DFT results

AuCN (R3m) was studied in DD-PBE0, where its theoretical bandgap equals 4.48 eV.